Task: estimate the r²SCAN result for an O atom (bonded to 1 In and 2 Ga at 1.87 to 2.07 Å) in low-density a-InGaZnO$_4$ model with ρ = 5.53 g·cm⁻³ (defect-free, quenched sample 5) (remark: such values missed their lab check; a learned potential made the glass).
Answer: quadrupole coupling C_Q of ¹⁷O 5.28 MHz and field-gradient asymmetry η 0.23

Task: estimate the LAK on r²SCAN geometries result for an O atom (bonded to 4 In; 2.44 Å from the defect) at interstitial H (charge -1; as a hydroxyl; nearest metals In at 2.6 Å, Ga at 2.6 Å, In at 2.8 Å, In at 2.8 Å and In at 3.1 Å) in amorphous In-Ga oxide (In:Ga = 3:1) (remark: such values missed their lab check; a learned potential made the glass; it may ionize in a larger cell; metals trap two of the electrons, and in HSE06 such forms are almost never as stable as charge +1; includes a lasting rearrangement of the glass).
Answer: quadrupole coupling C_Q of ¹⁷O 2.67 MHz

Task: estimate the HSE06 on r²SCAN geometries result for an O atom (bonded to 1 In and 2 Ga; 3.90 Å from the defect) at interstitial H (charge -1; as a hydroxyl; nearest metals Ga at 2.5 Å, In at 2.6 Å, Ga at 2.7 Å, Ga at 3.0 Å and Ga at 3.1 Å) in a-In-Ga-O (cation ratio In:Ga = 1:5) (remark: such values missed their lab check; a learned potential made the glass; metals trap two of the electrons, and in HSE06 such forms are almost never as stable as charge +1).
Answer: quadrupole coupling C_Q of ¹⁷O 5.63 MHz

Task: estimate the HSE06 on r²SCAN geometries result for an O atom (bonded to 4 In; 3.92 Å from the defect) at interstitial H (charge -1; as H on metal; nearest metals In at 1.8 Å, In at 2.0 Å, In at 2.5 Å, In at 3.3 Å and In at 3.7 Å) in amorphous In2O3 (remark: such values missed their lab check; a learned potential made the glass; usually not the lowest form at this charge).
Answer: quadrupole coupling C_Q of ¹⁷O -2.83 MHz

Q: What does HSE06 on r²SCAN geometries give for an O atom (bonded to 1 Ga and 2 Zn; 3.09 Å from the defect) at interstitial H (charge -1; as H on metal; nearest metals Ga at 1.6 Å, Ga at 2.2 Å, Ga at 3.0 Å, Zn at 3.1 Å and Zn at 3.3 Å) in a-Ga-Zn-O (cation ratio Ga:Zn = 1:1) (remark: such values missed their lab check; a learned potential made the glass; usually not the lowest form at this charge)?
A: The quadrupole coupling C_Q of ¹⁷O is -3.37 MHz.

Task: estimate the HSE06 on r²SCAN geometries result for an O atom (bonded to 2 Ga and 1 Zn at 1.86 to 1.98 Å) in amorphous In-Ga-Zn oxide (In:Ga:Zn = 1:3:2) (defect-free, quenched sample 5) (remark: such values missed their lab check; a learned potential made the glass).
Answer: quadrupole coupling C_Q of ¹⁷O 5.51 MHz

Q: What does HSE06 on r²SCAN geometries give for an O atom (bonded to 2 In and 2 Zn; 2.60 Å from the defect) at interstitial H (charge -1; as a hydroxyl; nearest metals Zn at 2.3 Å, Zn at 2.6 Å, Zn at 2.6 Å, In at 2.7 Å and Ga at 3.0 Å) in amorphous In-Ga-Zn-O (In:Ga:Zn = 5:1:3) (remark: such values missed their lab check; a learned potential made the glass; it may ionize in a larger cell; metals trap two of the electrons, and in HSE06 such forms are almost never as stable as charge +1)?
A: The quadrupole coupling C_Q of ¹⁷O is 1.66 MHz.

Task: estimate the LAK on r²SCAN geometries result for an O atom (bonded to 1 In, 1 Ga and 2 Zn; to 1 In, 1 Ga and 1 Zn without the defect; 2.80 Å from the defect) at an O vacancy holding two H (charge 0; as two H on metals; the missing O was bonded to 2 In and 2 Ga; nearest metals Ga at 1.7 Å, Ga at 2.2 Å, In at 2.4 Å, In at 2.4 Å and Zn at 3.6 Å) in amorphous In-Ga-Zn oxide (In:Ga:Zn = 4:2:3) (remark: such values missed their lab check; a learned potential made the glass).
Answer: quadrupole coupling C_Q of ¹⁷O 3.28 MHz

Q: What does LAK on r²SCAN geometries give for an O atom (bonded to 1 In, 2 Ga and 1 Zn; 2.88 Å from the defect) at interstitial H (charge -1; as H on metal; nearest metals Ga at 1.5 Å, Ga at 2.7 Å, In at 2.8 Å, Ga at 3.0 Å and Ga at 3.0 Å) in amorphous In-Ga-Zn-O (In:Ga:Zn = 1:2:1) (remark: such values missed their lab check; a learned potential made the glass; usually not the lowest form at this charge; includes a lasting rearrangement of the glass; the sign means little, as η is near 1)?
A: The quadrupole coupling C_Q of ¹⁷O is -2.05 MHz.

Q: What does HSE06 on r²SCAN geometries give for an O atom (bonded to 3 In and 1 Zn at 2.11 to 2.26 Å) in a-In-Zn-O (cation ratio In:Zn = 5:1) (defect-free, quenched sample 2) (remark: such values missed their lab check; a learned potential made the glass)?
A: The quadrupole coupling C_Q of ¹⁷O is -1.63 MHz.

Q: What does HSE06 on r²SCAN geometries give for an O atom (bonded to 2 In and 2 Zn; to 3 In and 2 Zn without the defect; 3.24 Å from the defect) at an O vacancy holding one H (charge +1; as H on metal; the missing O was bonded to 3 In; nearest metals In at 1.8 Å, In at 2.1 Å, In at 3.5 Å, In at 3.6 Å and In at 3.6 Å) in a-In-Zn-O (cation ratio In:Zn = 2:1) (remark: such values missed their lab check; a learned potential made the glass; includes a lasting rearrangement of the glass)?
A: The quadrupole coupling C_Q of ¹⁷O is -2.90 MHz.

Q: What does r²SCAN give for an O atom (bonded to 2 In, 1 Ga and 1 Zn at 1.86 to 2.20 Å) in amorphous In-Ga-Zn oxide (In:Ga:Zn = 3:1:2) (defect-free, quenched sample 2) (remark: such values missed their lab check; a learned potential made the glass)?
A: The quadrupole coupling C_Q of ¹⁷O is -2.32 MHz and the field-gradient asymmetry η is 0.55.

Task: estimate the r²SCAN result for an O atom (bonded to 1 In and 3 Zn at 1.94 to 2.20 Å) (the lower in coupling of 2 such) in amorphous In-Ga-Zn-O (In:Ga:Zn = 1:1:4) (defect-free, quenched sample 1) (remark: such values missed their lab check; a learned potential made the glass).
Answer: quadrupole coupling C_Q of ¹⁷O -2.19 MHz and field-gradient asymmetry η 0.66

Q: What does r²SCAN give for an O atom (bonded to 3 Ga; 2.76 Å from the defect) at interstitial H (charge +1; as a hydroxyl; nearest metals Ga at 2.4 Å, Ga at 2.5 Å, Ga at 2.8 Å, Ga at 3.3 Å and Ga at 3.3 Å) in amorphous Ga$_2$O$_3$ (remark: such values missed their lab check; a learned potential made the glass; includes a lasting rearrangement of the glass)?
A: The quadrupole coupling C_Q of ¹⁷O is 5.05 MHz and the field-gradient asymmetry η is 0.42.

Task: estimate the HSE06 on r²SCAN geometries result for an O atom (bonded to 1 In, 1 Ga and 2 Zn at 1.85 to 2.32 Å) in amorphous In-Ga-Zn-O (In:Ga:Zn = 4:1:1) (defect-free, quenched sample 3) (remark: such values missed their lab check; a learned potential made the glass).
Answer: quadrupole coupling C_Q of ¹⁷O -3.35 MHz

Task: estimate the r²SCAN with semicore states result for an O atom (bonded to 1 In and 2 Ga at 1.86 to 2.11 Å) (the lower in coupling of 2 such) in amorphous In-Ga-Zn-O (In:Ga:Zn = 1:4:1) (defect-free, quenched sample 1) (remark: such values missed their lab check; a learned potential made the glass).
Answer: quadrupole coupling C_Q of ¹⁷O 3.85 MHz

Task: estimate the HSE06 on r²SCAN geometries result for an O atom (bonded to 2 In and 2 Zn; to 3 In and 2 Zn without the defect; 2.69 Å from the defect) at an O vacancy (charge +2; the missing O was bonded to 1 In and 2 Zn; nearest metals Zn at 2.2 Å, Zn at 2.3 Å, In at 2.4 Å, Zn at 3.1 Å and In at 3.1 Å) in amorphous In-Ga-Zn oxide (In:Ga:Zn = 2:1:3) (remark: such values missed their lab check; a learned potential made the glass).
Answer: quadrupole coupling C_Q of ¹⁷O -2.49 MHz

Q: What does r²SCAN give for an O atom (bonded to 3 Ga at 1.81 to 1.90 Å) in a-Ga-Zn-O (cation ratio Ga:Zn = 2:1) (defect-free, quenched sample 1) (remark: such values missed their lab check; a learned potential made the glass)?
A: The quadrupole coupling C_Q of ¹⁷O is 5.99 MHz and the field-gradient asymmetry η is 0.43.

Task: estimate the LAK on r²SCAN geometries result for an O atom (bonded to 2 In, 1 Ga and 1 Zn; 2.78 Å from the defect) at an O vacancy holding two H (charge +2; as one H on metal and a hydroxyl; the missing O was bonded to 3 In and 1 Zn; nearest metals In at 1.9 Å, In at 2.3 Å, Zn at 2.6 Å, In at 2.8 Å and In at 3.4 Å) in amorphous In-Ga-Zn-O (In:Ga:Zn = 10:1:1) (remark: such values missed their lab check; a learned potential made the glass).
Answer: quadrupole coupling C_Q of ¹⁷O -3.04 MHz

Task: estimate the r²SCAN result for an O atom (bonded to 2 In and 1 Zn at 1.90 to 2.15 Å) in amorphous In-Ga-Zn-O (In:Ga:Zn = 2:1:1) (defect-free, quenched sample 2) (remark: such values missed their lab check; a learned potential made the glass).
Answer: quadrupole coupling C_Q of ¹⁷O 2.53 MHz and field-gradient asymmetry η 0.76

Q: What does r²SCAN with semicore states give for an O atom (bonded to 1 Ga and 2 Zn at 1.79 to 1.96 Å) in amorphous Ga-Zn oxide (Ga:Zn = 1:5) (defect-free, quenched sample 2) (remark: such values missed their lab check; a learned potential made the glass)?
A: The quadrupole coupling C_Q of ¹⁷O is -4.58 MHz.

Q: What does HSE06 on r²SCAN geometries give for an O atom (bonded to 2 Ga and 1 Zn at 1.82 to 2.05 Å) (the lower in coupling of 2 such) in a-Ga-Zn-O (cation ratio Ga:Zn = 5:1) (defect-free, quenched sample 2) (remark: such values missed their lab check; a learned potential made the glass)?
A: The quadrupole coupling C_Q of ¹⁷O is 5.71 MHz.

Task: estimate the r²SCAN result for an O atom (bonded to 4 Zn; 2.86 Å from the defect) at interstitial H (charge -1; as H on metal; nearest metals Zn at 1.6 Å, Zn at 1.7 Å, Zn at 2.4 Å, Zn at 2.6 Å and Zn at 3.1 Å) in a-In-Zn-O (cation ratio In:Zn = 1:5) (remark: such values missed their lab check; a learned potential made the glass; usually not the lowest form at this charge).
Answer: quadrupole coupling C_Q of ¹⁷O -2.61 MHz and field-gradient asymmetry η 0.68

Q: What does LAK on r²SCAN geometries give for an O atom (bonded to 2 In and 1 Ga; 3.32 Å from the defect) at interstitial H (charge +1; as a hydroxyl; nearest metals Zn at 2.3 Å, Ga at 2.4 Å, Ga at 2.7 Å, Zn at 2.9 Å and Zn at 3.1 Å) in amorphous In-Ga-Zn-O (In:Ga:Zn = 1:1:2) (remark: such values missed their lab check; a learned potential made the glass; includes a lasting rearrangement of the glass)?
A: The quadrupole coupling C_Q of ¹⁷O is 4.60 MHz.